First-principles data

1. hydroxylated monoclinic HfO<sub>2</sub> (-111) facet with 2.3 terminal OH and 2.3 μ-OH groups per nm², Al atom (bonded to 3 N, and to O of the surface) of intact adsorbed Al(NMe2)3, adsorbate coverage of 0.76 per nm²: PBEsol ΔSCF on r2SCAN+rVV10 geometries (remark: not checked against measurements) core-level Al 2p3/2 binding-energy shift (relative to Al bonded to 3 N in gaseous Al(NMe2)3) -0.42 eV
2. gaseous chlorodimethylaluminium (AlMe2Cl), Al atom (bonded to 2 C and Cl), free molecule: CCSD(T) with a fixed core hole on r2SCAN+rVV10 geometries (remark: its lab check passed, but lacked some of these elements) XPS chemical shift of Al 2p3/2 vs. Al bonded to 3 Cl in AlCl<sub>3</sub>(g) -2.13 eV
3. bare AlN(10-10), surface Al atom (bonded to 3 N, and to Cl of the adsorbate; level with the adsorbate-free surface's top heavy atom; one of 2 alike) beside the adsorbed product of the step Si2Cl6 → SiCl3* + SiCl3* (SiCl3 = trichlorosilyl), coverage 1.08 per nm²: PBEsol ΔSCF on r2SCAN+rVV10 geometries (remark: its lab check passed, but had no case like this; the product may have lower forms) ΔBE(Al 2p3/2) vs. the substrate peak 0.43 eV
4. hydroxylated α-Al<sub>2</sub>O<sub>3</sub>(1-102) surface with 4.1 terminal and 4.1 bridging OH groups per nm², surface Al atom (bonded to 6 O; 1.7 Å below the adsorbate-free surface's top heavy atom) beside reacted HCl (split into Cl (on Al) and H (on O)), adsorbate coverage of 0.82 per nm²: PBEsol ΔSCF on r2SCAN+rVV10 geometries (remark: its lab check passed, but had no case like this; other products may be lower) ΔBE(Al 2p3/2) vs. the substrate peak 0.25 eV
5. F/Si(100)-(2×1) (1 ML, one F per dimer atom), Al atom (bonded to 3 C, and to F of the surface) of intact adsorbed AlEt3, adsorbate coverage of 0.85 per nm²: PBEsol ΔSCF on r2SCAN+rVV10 geometries (remark: not checked against measurements; at best metastable, as a reacted form is lower) Al 2p3/2 core-level shift relative to Al bonded to 3 C in gas-phase AlEt3 -1.16 eV
6. bare CoSi2(111), ending in a Si-Co-Si trilayer, Al atom (bonded to C and 2 Cl, and to Co of the surface) of intact adsorbed AlMeCl2, coverage 0.91 per nm²: RPBE ΔSCF on r2SCAN+rVV10 geometries (remark: not checked against measurements; at best metastable, as a reacted form is lower) core-level Al 2p3/2 binding-energy shift (relative to Al bonded to C and 2 Cl in gaseous AlMeCl2, after adding the adsorbate-free surface's work function) -2.83 eV
7. (101) face of alpha-cristobalite SiO<sub>2</sub> carrying 4.9 hydroxyls per square nanometre as single silanols, Al atom (bonded to 2 C and Cl, and to O of the surface) of intact adsorbed AlEt2Cl, adsorbate coverage of 0.61 per nm²: PBEsol ΔSCF on r2SCAN+rVV10 geometries (remark: not checked against measurements) core-level Al 2p3/2 binding-energy shift (relative to Al bonded to 2 C and Cl in gaseous AlEt2Cl) -1.16 eV
8. bare RuAl(110), surface Al atom (bonded to 6 Ru and 4 Al, and to 2 C and Co of the adsorbate; 0.2 Å below the adsorbate-free surface's top heavy atom) beside intact adsorbed dicobalt hexacarbonyl tert-butylacetylene, coverage 1.00 per nm²: PBEsol ΔSCF on r2SCAN+rVV10 geometries (remark: its lab check passed, but had no case like this; partly dissociated, with a bond stretched by over 18%; at best metastable, as a reacted form is lower) ΔBE(Al 2p3/2) vs. the substrate peak 0.60 eV